Simulation summary

DFT (PBEsol) predicts that Mg impurity at the (20-21) symmetric tilt boundary with [1-210] tilt axis in hexagonal close-packed Ru (one impurity atom per 0.72 nm²) (remark: only its sign in r2SCAN was checked against measurements) has a Δ(2γ_int) per solute atom in the Rice-Wang model, solute at its most stable site on either fracture surface (negative = embrittling) of -1.23 eV.
HSE06//r2SCAN+rVV10 predicts that the removal of one surface atom as NH3(g) on β-Si3N4(0001) with 6.0 F and 6.0 NH per nm², after adsorbing 2.7 HF per nm² (1.50 nm² cell) (remark: not checked against measurements; a rebuilt layer, which a real surface needn't reach; an upper bound) has a removal energy of the most easily removed site found, with surface species providing any ligands of 0.83 eV.
optB88-vdW//rev-vdW-DF2 predicts that CH3CH(CH3)NCHCH3 adspecies on the Al termination of NiAl(100) (remark: the same calculation in rev-vdW-DF2 missed its lab check on binding energies) has a harmonic ΔG_ads at 200 °C, 10 Pa of -1.11 eV, a harmonic ΔG_ads at 300 °C, 10 Pa of -0.81 eV and a harmonic ΔG_ads at 400 °C, 10 Pa of -0.52 eV.
LAK on r2SCAN geometries gives an O atom (bonded to 1 In and 2 Ga; to 2 In and 2 Ga without the defect; 2.54 Å from the defect) at an O vacancy (charge +2; the missing O was bonded to 1 In, 1 Ga and 2 Zn; nearest metals In at 2.2 Å, Zn at 2.3 Å, Ga at 2.5 Å, Zn at 2.6 Å and In at 3.6 Å) in a-In–Ga–Zn–O with cation ratio In:Ga:Zn = 3:2:1 (remark: such values missed their lab check; a learned potential made the glass; includes a lasting rearrangement of the glass) an oxygen-17 quadrupolar coupling C_Q of 5.96 MHz.
one-shot HSE06 on r2SCAN+rVV10 orbitals and geometries gives a freestanding (101)-oriented tetragonal Hf0.5Zr0.5O2 (P42/nmc) thin film with a thickness of 6 cation layers (indexed on a 3.6 × 3.6 × 5.2 Å cell, Hf and Zr in alternate planes, bare, doped with 1 Ce for Hf per 45 Å² cell, dopants in the second cation layer) (remark: not checked against measurements; the k-mesh can miss a band edge) a dopant-side surface ionization potential of 7.83 eV, an ionisation potential of the surface furthest from the dopants of 7.89 eV, an electron affinity of the surface near the dopants of 3.30 eV, an electron affinity χ on the far side of the film of 3.35 eV and a calculated band-gap energy (counting any surface states) of 4.54 eV.
DFT (r2SCAN) gives a freestanding 1.12 nm (101) film of copper dialuminide (CuAl2) (I4/mcm, no. 140) (conduction along [1-1-1] at 300 K, partitioned by atomic-sphere projection weights, slab of 18 atomic layers cleaved to leave Al 0.34 Å above the underlying Cu plane on each face, ordered array of 4.3 O adatoms per nm² on the upper face) a G_layer/G_total (ballistic, layer 6 from the top, Al) of 3.7 %, a G_layer/G_total (ballistic, layer 7 from the top, Al) of 3.6 %, a G_layer/G_total (ballistic, layer 8 from the top, Cu) of 9.2 %, a G_layer/G_total (ballistic, layer 9 from the top, Al) of 4.3 %, a G_layer/G_total (ballistic, layer 10 from the top, Al) of 4.1 % and a G_layer/G_total (ballistic, layer 11 from the top, Cu) of 9.7 %.
rev-vdW-DF2 predicts that Mo(NH3)P(PF3)2* → Mo(NH3)P(PF3)* + PF3* on the Mo/N-terminated β-Mo2N(001) surface (remark: this method missed its lab check; only an estimate, as no saddle converged) has an E_a from the adsorbed reactant of 1.11 eV.
r2SCAN+rVV10 gives a w-AlN(0001) capacitor (Pt(111) electrodes, shorted, V = 0) (8 cation planes thick, fcc Pt strained to fit the film, abrupt single-domain model, with 1 N removed and 1 O added for each outermost cation at its top interface, polarized away from the top interface) (remark: not checked against measurements) a mean out-of-plane polar cation–anion off-centring in the bulk material of 0.59 Å.
one-shot HSE06 on r2SCAN+rVV10 orbitals and geometries gives a free-standing rutile (P42/mnm) TiO2(001) slab with 10 cation layers (2×2 surface unit cell, area 84 Å², HF adsorbed on both sides, 4 on each) (remark: not checked against measurements; sensitive to the arrangement of H; one-shot gaps come out too wide in this compound; the k-mesh can miss a band edge) an E_vac − E_CBM(bulk) averaged over both faces of 4.38 eV.
RPBE gives one W adatom on strained Pt(111) (ε_xx = ε_yy = +1.5%) (remark: the same calculation in r2SCAN+rVV10 missed its lab check on metal adatoms; the program warned about an electronic state) an adatom adsorption energy E_ads (gas-phase atom as zero, negative if bound) of -6.231 eV.
r2SCAN on HSE06 geometries predicts that Ti_Hf in hafnium oxide (HfO2) (Pca21, no. 29) (charge -1, spin 1/2, about C1 symmetry, nucleus: O with 2 Hf at 2.01 to 2.10 Å and 1 Ti at 2.11 Å, 2.11 Å from the atom with the most spin) (remark: the electron may be partly the host's own) has a C_Q(¹⁷O) of 1.68 MHz and a ∫(ρ↑ − ρ↓) dV over the atom's Voronoi cell of 0.011 electrons.
r2SCAN with HSE06 band edges gives Ir on B's site in zinc-blende BP (F-43m) (remark: a charge may not be stable) a lowest stable charge state q of -1 e.
rev-vdW-DF2 gives the dissociation of adsorbed SiCl4 into adsorbed SiCl3 and Cl on CO-precovered Ni/Si-terminated NiSi(111) (6.9 CO/nm²) (A = 1.16 nm²) (remark: the surface itself rearranges) a Cl-Si separation at the saddle point for the dissociating bond of 2.40 Å, an absolute value of the transition-state imaginary frequency, frozen slab of 101 cm⁻¹, a Q_ads^TS (Bader, net) of -0.42 e and a change in forward activation energy on including zero-point energy of -0.03 eV.
HSE06 ΔSCF on r2SCAN+rVV10 geometries predicts that an F atom (in F5W; bonded to W; accepting an H bond from O; one of 4 alike) of the adsorbed product of the step O-H* + WF6 → O-WF5* + HF on hydroxylated wurtzite ZnO(10-10), with 3.0 terminal OH, 3.0 bridging OH and 3.0 H2O per nm² (coverage 0.75 per nm²) (remark: its lab check passed, but had no case like this; the product may have lower forms; less sure, as electrons probably drifted into a level that the hole pulls down) has a BE(F 1s) relative to E_vac of the surface prior to adsorption (single-line experimental calibration) of 690.83 eV.
DFT (r2SCAN) predicts that an O atom (bonded to 1 In, 1 Ga and 2 Zn at 1.93 to 2.28 Å) in amorphous In-Ga-Zn oxide (In:Ga:Zn = 1:2:1) (defect-free, quenched sample 7) (remark: such values missed their lab check; a learned potential made the glass) has an oxygen-17 quadrupolar coupling C_Q of 3.47 MHz and an asymmetry parameter η of the electric field gradient tensor of 0.16.
RPBE predicts that a Si3≡Si• dangling bond near the HfSiO4/Si(001) interface (0.5 Å into the Si from interface 2, the lower (001) face of Si against HfSiO4, total charge 0, reaction: Si• + H2O → Si-OH + H) (remark: one path at one site in one model; the released atom ends up bonded, not free; an end point may not be fully relaxed; the path dips below its end; not checked against measurements) has a final-state energy relative to the isolated neutral dangling bond and gas-phase H2O of 0.18 eV.
DFT (r2SCAN) predicts that an extra Ir atom in amorphous GeO2 (charge +1, mean over cells) (remark: a learned potential made the glass) has a Bader atomic charge of Ir at the migration starting point of 0.83 e, a M_tot at the migration IS of 0.0 μ_B, a d_NN(Ir) in the initial state of migration of 2.00 Å and a lattice strain energy of the amorphous network before the migration jump of 5.09 eV.
hybrid DFT (HSE06) predicts that S on O's site next to S on O's site in beta-Ga2O3 (C2/m) (charge +1, spin 1/2, on the O site with 3 Ga at a mean 1.91 Å and the O site with 3 Ga at a mean 1.91 Å, about Ci symmetry, nucleus: S with 3 Ga at 2.22 to 2.36 Å and 1 S at 2.44 Å, part of the defect and with the most spin, mean of 2 alike) (remark: this charge is never the stable one) has a quadrupole coupling constant (QCC) eQV_zz/h for sulfur-33 of -20.0 MHz, a η_Q of 0.60, a ∫(ρ↑ − ρ↓) dV over the atom's Voronoi cell of 0.369 electrons, a net s-electron spin within the atom's projector augmented-wave sphere of 0.027 electrons, a PAW-sphere p spin population of the atom of 0.233 electrons and an atomic d spin population ρ_d (PAW sphere) of 0.008 electrons.
RPBE predicts that an adsorbed niobium cluster of 5 atoms on clean distorted cubic TaN(100) (lowest total energy among the structures sampled, no cluster-surface reaction) (remark: the same calculation in r2SCAN+rVV10 missed its lab check; rests on an intact structure that is metastable against reacting with the surface; a soft, vacancy-free slab, unlike the real crystal) has an island binding energy per atom with respect to well-separated adatoms (> 0 if bound) of 1.47 eV, an energy to remove one atom from the cluster as an isolated adatom of 1.40 eV, an excess energy per atom relative to the bulk metal of 1.19 eV, a cluster binding energy per atom with respect to atoms in vacuum (> 0 if bound) of 5.20 eV and a dissociation energy into adsorbed 3-atom and 2-atom clusters of 2.24 eV.
DFT (r2SCAN) gives Sn_Ta in tantalum hemicarbide (Ta2C) (P-3m1, no. 164) (remark: not checked against measurements) a solution energy of Sn relative to bulk Sn and bulk Ta of 3.38 eV.
rev-vdW-DF2 predicts that gaseous Co(C9H21Si2)2 (C9H21Si2 has SMILES C[Si](C)(C)C=C[CH-][Si](C)(C)C) (from the crystal with space group P21/c, Z = 4 per primitive cell) has a μ of 0.64 D and a d_avg(Co–C) of 2.035 Å.
r2SCAN+rVV10 predicts that Hf0.5Zr0.5O2 (polar orthorhombic, No. 29) doped with Sr and Nb on 6.25% and 12.5% of the cation sites respectively (no applied stress, Hf13Zr13Nb4Sr2O64 quasirandom supercell (one configuration), homogeneous reversal via polar-spacer layer interchange) (remark: not checked against measurements) has an energy difference between the reversed and initial states at fixed dopant positions of 5.9 meV per formula unit and a P_sp (half the switching charge along c) of 50.9 μC/cm².
rev-vdW-DF2 gives an ordered monolayer of the phosphonic acid C11H23O3P (R-PO(OH)2 → RPO3H* + H*, R = undec-10-enyl, H* on a surface anion) on pristine (110) surface of rutile SnO2 (packing density 4.66 molecules/nm², 2 per supercell) (remark: sensitive to the slab's thickness; not every molecule is bonded to the surface; protons moved, so the layer isn't quite the equation's product) a number of gauche torsions along the tails, N_g of 0 per cell, a mean count of surface attachment bonds of 1 per molecule and a mean O_ads–Sn_surf bond length of 2.12 Å.
RPBE-D3//r2SCAN+rVV10 predicts that atomic N adsorbed on GaN(0001), with three F for every four top Ga atoms (0.95 adsorbates per nm²) (remark: not checked against measurements; the slab has an unscreened polarization field; a bond of the surface opens) has an adsorption energy, defined as E(adsorbate/surface) − E(surface) − E(free adsorbate) of -1.96 eV and an E_ads (vs. ½ N2) of 3.10 eV.
HSE06 on r2SCAN geometries predicts that the silicon recoil atom in silicon carbide (SiC) (P63mc, no. 186) (4H phase, one MD run in a 192-atom cell at 0 K, primary knock-on atom at one of the nonequivalent lattice sites with 4 carbon neighbours, launched with 61.6 eV roughly 3° from [0001] and 3° from head-on with a bonded atom, its line of flight missing the carbon atom 1.9 Å ahead by 0.1 Å) (remark: not checked against measurements) has an excess potential energy ΔE_pot over the pristine lattice at the trajectory's highest-energy snapshot of 47.23 eV.
optB86b-vdW on r2SCAN geometries gives La_Hf in hafnium nitride (HfN) (Fm-3m, no. 225) (chemical potentials bounded by the elemental phases or spontaneous vacancy formation, competing compounds not considered) (remark: not checked against measurements) a La impurity formation energy in the Hf-rich limit, referenced to bulk La of 1.66 eV and a La impurity formation energy in the N-rich limit, referenced to bulk La of 0.00 eV.
DFT (r2SCAN) predicts that W at the coincidence interface of Rh(111) with Ta-terminated WC-type TaN(0001) (one solute atom per 1.00 nm², matched at 16:13 surface cells, rotated by 13.9°, TaN strained by 1.5% and 1.5%) (remark: this method missed its lab check; an idealized interface, with no sites tried inside the TaN; the host has moments that may be an artifact; the conductor would break within itself first) has a change in Griffith work of interfacial separation per solute atom (Rice-Wang, negative if embrittling), solute on the TaN fracture surface of 2.46 eV and a shift in the work of separation per unit interface area due to segregation, for cleavage leaving the solute on TaN of 0.39 J m⁻².
LAK on r2SCAN geometries predicts that an In atom (bonded to 6 O; 3.03 Å from the defect) at an O vacancy holding two H (charge +2; as one H on metal and a hydroxyl; the missing O was bonded to 2 In and 1 Ga; nearest metals Ga at 1.8 Å, In at 2.3 Å, In at 2.9 Å, In at 3.7 Å and Ga at 3.7 Å) in amorphous indium gallium oxide with an atomic In:Ga ratio of 1:1 (remark: such values missed their lab check, which had only other elements; a learned potential made the glass) has a QCC C_Q for In-115 of 163 MHz.
DFT (r2SCAN) gives a Ga atom (bonded to 4 O; 2.80 Å from the defect) at interstitial H (charge -1; as a hydroxyl; nearest metals Zn at 2.5 Å, Ga at 2.5 Å, Zn at 2.6 Å, Ga at 2.8 Å and Ga at 3.0 Å) in amorphous Ga-Zn oxide (Ga:Zn = 5:1) (remark: such values missed their lab check; a learned potential made the glass; metals trap two of the electrons) a nuclear quadrupole coupling constant C_Q of ⁷¹Ga of -15.2 MHz and an asymmetry parameter η of the electric field gradient tensor of 0.71.
DD-r2SCAN predicts that Ta_Zr–H_i in monoclinic zirconia (P21/c, no. 14) (minimum-energy configuration at every charge state) (remark: the supercell may bias an open shell's anisotropy; not checked against measurements) has a slope of defect formation energy vs. (001) biaxial tensile strain, charge state -1, Fermi level at VBM of -73 meV/% and a slope of defect formation energy vs. tensile strain, uniaxial stress along [100], charge -1, Fermi level at the valence band edge of -57 meV/%.
DFT (r2SCAN) gives zirconium nitride (ZrN) (Fm-3m, no. 225) (constant hydrostatic P = −2 GPa, (110)[1-10] shear, other σ_ij relaxed, stress and strain referenced to the state under P alone) a ΔH_strain at 1.4% shear strain of 1.5 meV atom⁻¹, a ΔH_strain at 3.5% shear strain of 9.4 meV atom⁻¹, a ΔH_strain at 7% shear strain of 37.4 meV atom⁻¹ and a ΔH_strain at 10.5% shear strain of 82.2 meV atom⁻¹.
rev-vdW-DF2 gives an ordered monolayer of the amine C18H39N (R-NH2 → RNH2*, R = octadecyl) on unfunctionalized RuAl(110) (packing density 3.19 molecules/nm², 2 per supercell) (remark: not checked against measurements; r2SCAN+rVV10's magnetism here may be an artefact) a per-molecule reaction energy ΔE_r (from the uncoated surface and gaseous reactant, ΔE_r < 0 favorable) of -2.62 eV, an energy change per unit area on reaction of the gas with the uncoated surface (negative if energy is released) of -8.3 eV/nm² and a substrate workfunction (WF) before SAM deposition of 4.96 eV.